Simulation summary

ωB97X-D3(BJ) predicts that gaseous SnF2Br (name: bromodifluorotin) has a tin–fluorine distance (centre to ligand) of 1.914 Å, a d(Sn–Br) of 2.455 Å, a Br–Sn–F angle of 108 degrees and a F–Sn–F angle of 103 degrees.
DD-RSH-CAM gives H_{N} in YAl3N4 (No. 8) (an ordered alloy, on the 2a site with 2 Al + 2 Y neighbours at a mean 1.99 Å) a (+2/+1) thermodynamic transition level above the valence band edge of 2.46 eV, a (+2/+1) thermodynamic transition level below the conduction band edge of 1.81 eV, a (+1/0) thermodynamic transition level above the valence band edge of 2.86 eV and a (+1/0) thermodynamic transition level below the conduction band edge of 1.41 eV.
DFT-r2SCAN predicts that F trapped at a vacancy of Si in TaSi2 (P6222) (F next to 1 Si and 1 Ta) (remark: rough, from a coarse k-mesh) has a relaxation volume of 2.2 Å^3.
PBE0-D3(BJ)/SMD//B3LYP-D4 with no outer waters and a literature proton hydration energy predicts that the loss of H⁺ from the neutral complex [Pd(OH)4(H2O)2] to give [Pd(OH)5(H2O)]⁻ in water (remark: the same calculation in ωB97M-V/SMD missed its lab check; the method's mean absolute error on like measurements is 4.1 log units) has an acidity constant pK_a at 25 °C of 7.3.
DFT-r2SCAN predicts that an O atom (bonded to 1 Ga and 3 Zn; 2.92 Å from the defect) at an O vacancy holding one H (charge +1; as H on metal; the missing O was bonded to 3 In and 1 Zn; nearest metals Zn at 1.8 Å, In at 2.2 Å, In at 2.3 Å, In at 2.5 Å and Zn at 3.0 Å) in am-InGaZnO4 (remark: not checked against measurements; a learned potential made the glass; without the cell's charged background, about 0.2 eV higher per unit of positive charge; with the core hole its sign may differ) has an O 1s BE shift (initial state only) vs. mean O BE of the defect-free film of 0.89 eV and an O 1s BE shift (initial state only, same atom, defective minus pristine) of 0.11 eV.
transition-state theory on HSE06-D3(BJ)//r2SCAN+rVV10 gives the reaction Si-H* + SiMe3(NMe2) → Si-SiMe3* + HNMe2 (SiMe3(NMe2) = (dimethylamino)trimethylsilane) on Si(100) (2×1) reconstructed surface with every dimer atom capped by one H (1.18 nm² cell, gas at 10 Pa) (remark: r2SCAN+rVV10 missed its lab check on sticking probabilities) an Arrhenius activation energy at 250 °C, relative to the adsorbed state of 1.22 eV, a base-10 logarithm of the unimolecular rate constant from the adsorbed state in s⁻¹ at 250 °C of -0.7, a decadic logarithm of the reverse reaction rate constant, k in s⁻¹, at 250 °C of 0.0 and a log10 of the probability of reaction per gas-surface collision at 250 °C of -13.4.
PBE0-D3(BJ)//ωB97X-D3(BJ) predicts that the gas-phase dissociative ionization e⁻ + RuCpEt(CO)2 → RuEt(CO)2 + Cp⁺ + 2 e⁻ (remark: not checked against measurements) has a thermochemical threshold at 0 K of 11.89 eV.
optB88-vdW//r2SCAN+rVV10 gives methoxo(methyl)bis(methylcyclopentadienyl)hafnium adsorbed on a full inhibitor layer of acetic acid (bound by AcOH → C2H3O2* + ½ H2; 7.6 per nm²), less one molecule per cell, on clean (0001) surface of ruthenium (1.57 nm² cell) (remark: not checked against measurements) an energy of molecular adsorption, with negative values meaning bound of -0.82 eV.
LAK ΔSCF on r2SCAN geometries predicts that a Zn atom (neighbours O at 1.99, 2.00 and 2.04 Å; H at 1.66 Å; nearest metal Zn at 2.97 Å; 1.66 Å from the defect) at interstitial H (charge -1; as H on metal; nearest metals Zn at 1.7 Å, Zn at 1.7 Å, In at 2.7 Å, In at 3.0 Å and Zn at 3.0 Å) in amorphous In-Zn-O with In:Zn = 1:5 (remark: not checked against measurements; a learned potential made the glass; usually not the lowest form at this charge; without the cell's charged background, about 0.2 eV higher per unit of positive charge) has a Zn 2p core-level binding energy shift relative to the Zn average in the defect-free film of 0.32 eV.
B3LYP-D4/C-PCM predicts that the ninth transition state in the aqueous cleavage of the Si-O bond of Si(NH2)2(OH)-OSiH3 (a cluster model of silicon oxynitride) by water (helped by H3PO4) (3 further explicit waters, etchant at 1 mol/L, associative path; at this point: Si-O breaks) has a silicon–oxygen separation along the bond to the leaving group of 2.554 Å and an abs(ν_imag) of 63 cm^-1.
scalar-relativistic Hartree-Fock gives the Br + Cd system (two neutral atoms in free space) (lowest electronic state found, head-on collision, by centre-of-mass energy) (remark: not checked against measurements) a distance of closest approach at 1 eV of 2.006 Å, a distance of closest approach at 3 eV of 1.890 Å, a distance of closest approach at 10 eV of 1.681 Å, a distance of closest approach at 30 eV of 1.434 Å, a distance of closest approach at 100 eV of 1.147 Å and a distance of closest approach at 300 eV of 0.910 Å.
r2SCAN with HSE06 band edges gives Zn_{i} in zirconium oxide (No. 29) (with the pure elements as reservoirs) (remark: a lower state may be missing; not checked against measurements) a formation energy ΔEf with the Fermi level at the center of the bandgap of 2.53 eV and a most stable charge state with the Fermi level at midgap of 2 e.
HSE06-D3(BJ)//r2SCAN+rVV10 predicts that the reaction Mg* + N2H4(g) → Mg(N2H4)* at a top Mg atom (originally bonded to 5 Cl) on MgCl2(10-14) slab (1.56 nm² cell) (remark: not checked against measurements) has a reaction energy for uptake of the ligand of -1.15 eV.
transition-state theory on optB88-vdW//r2SCAN+rVV10 gives the reaction Ge2H6 → GeH2(GeH3)* + H* on bare Ge(100) slab with buckled Ge–Ge dimers in p(2×2) periodicity (1.28 nm² cell, gas at 10 Pa) (remark: r2SCAN+rVV10 missed its lab check on sticking probabilities; a lower path may exist; the product can fall back, so it assumes a further step that takes 1 s; with estimated vibrations) a log10 of the site-normalized net reaction rate in s⁻¹ at 150 °C, with competing channels neglected of 2.2, a log10 of the site-normalized net reaction rate in s⁻¹ at 250 °C, with competing channels neglected of 1.5, a log10 of the site-normalized net reaction rate in s⁻¹ at 350 °C, with competing channels neglected of -0.4 and a log10 of the site-normalized net reaction rate in s⁻¹ at 450 °C, with competing channels neglected of -1.8.
transition-state theory on r2SCAN+rVV10 gives ZrCl4 adsorbed on amorphous SiO2 with 4.1 OH per nm² (1.45 nm² cell, gas at 10 Pa) (remark: not checked against measurements; one patch of a glass that a learned potential made; the slab has a lower form) a log10 of the fractional coverage of physisorbed or chemisorbed intact molecules in equilibrium with the gas at 250 °C, not counting reactions of -1.7.
DFT-HSE06 predicts that the N_{C}–O_{C} pair in 4H-carborundum (No. 186) (4H polytype, charge 0, spin 1/2, on the hexagonal site of C and the quasi-cubic site of C, about Cs symmetry, nucleus: C with 4 Si at 1.86 to 1.89 Å, 4.46 Å from the atom with the most spin, mean of 2 alike) (remark: this charge is never the stable one) has a ¹³C isotropic hyperfine parameter a_iso of 15.6 MHz, a dipolar ¹³C hyperfine coupling constant T (A∥ = a_iso + 2T) of 0.71 MHz, a ∫(ρ↑ − ρ↓) dV over the atom's Voronoi cell of 0.009 electrons, a s-projected spin magnetization within the atom's PAW sphere of 0.002 electrons and an integrated p spin density inside the atomic PAW sphere of 0.004 electrons.
DFT (LDA) gives the polar Pca2₁ phase of HfO2 with 6.25 cat.% Ti ((111) film at -3% biaxial strain, one quasi-random Hf30Ti2O64 cell, single domain, axis 1 the long one and 3 along the polarization as counted from fluorite) (remark: not checked against measurements) a second-order elastic constant C44 of 97 GPa, a second-order elastic constant C55 of 113 GPa and a second-order elastic constant C66 of 156 GPa.
PBE0-D3(BJ)/SMD//B3LYP-D4 gives the aqueous cleavage of the Si-N bond of SiF3-NHSiH3 (a cluster model of silicon nitride) by NH3 (3 further explicit waters, etchant at 1 mol/L, associative path) (remark: this method missed its lab check; ωB97M-V's Si-N barriers are far below those from measured etch rates) a Gibbs free energy barrier at 25 °C (largest rise from the reactants or any preceding minimum) of 54.6 kJ mol⁻¹ and a base-10 logarithm of the per-bond Eyring rate in s⁻¹ at 25 °C and an etchant concentration of 1 mol L⁻¹ of 3.2.
rev-vdW-DF2 gives the dissociation of adsorbed CH2CCCCH into adsorbed CHCCCCH and H on Mo(110) (remark: this method missed its lab check) a reaction barrier measured from the adsorbed reactant of 0.52 eV.
r2SCAN with HSE06 band edges predicts that interstitial Ni in CaF2 (Fm-3m) (remark: a lower state may be missing; a further charge may be stable; the carriers may be the host's own; a charge may not be stable) has a q_max (stable charge states) of 3 e.
r2SCAN+rVV10 predicts that In adatom on free-standing N-doped monovacancy graphene, with the 3 atoms around the C vacancy replaced by N (remark: not checked against measurements) has a penetration barrier through the sheet from the landing site of 5.13 eV.
transition-state theory on RPBE//r2SCAN+rVV10 predicts that the ligand transfer F* + AlCl(CH3)2 → Cl* + AlF(CH3)2, which hands Cl to a top Ga atom (originally bonded to 3 F and 2 O; already with 2 Cl in place of as many F) on fluorinated β-Ga2O3(010) with 11.6 F/nm² (1.37 nm² cell) (remark: r2SCAN+rVV10 missed its lab check on barriers; a higher saddle may lie on the way; the products lie above the transition state; the surface is metastable, as it has a lower form) has a log10 of the rate coefficient in s⁻¹ for crossing the activation barrier from the adsorbed state, 150 °C of -1.0, a log10 of the rate coefficient in s⁻¹ for crossing the activation barrier from the adsorbed state, 250 °C of 1.4 and a log10 of the rate coefficient in s⁻¹ for crossing the activation barrier from the adsorbed state, 350 °C of 3.1.
LAK on r2SCAN geometries predicts that an O atom (bonded to 3 In; 2.95 Å from the defect) at an O vacancy (charge +2; the missing O was bonded to 3 In; nearest metals In at 2.3 Å, In at 2.4 Å, In at 2.5 Å, In at 2.8 Å and Ga at 3.7 Å) in amorphous In-Ga-O with In:Ga = 3:1 (remark: such values missed their lab check; a learned potential made the glass) has an electric quadrupole coupling constant C_Q of the O-17 nucleus of 3.17 MHz.
PBE0-D3(BJ) on r2SCAN+rVV10 geometries gives one Ne atom in hydrogenated amorphous carbon (a-C:H, 36 at.% H, C96H54 cell) (at one cell's lowest site, centred 2.71 Å from the nearest atom of the undisturbed glass, closest contact Ne to H 2.72 Å) (remark: not checked against measurements; the glass is a bond-switching model) an E_sol (vs. free gas, < 0 if bound) of -0.09 eV.